Compound, Case, Method, Remark, "Piezoelectric modulus d33,f of a laterally clamped film along the surface normal [pm/V]"
B-substituted wurtzite Al₀.₆₇Sc₀.₃₃N (16.7% cation-site substitution), "(0001) film, -2% epitaxial strain, one Al₂₄Sc₁₆B₈N₄₈ SQS supercell, single-domain state", r²SCAN+rVV10, this method missed its lab check, 7.13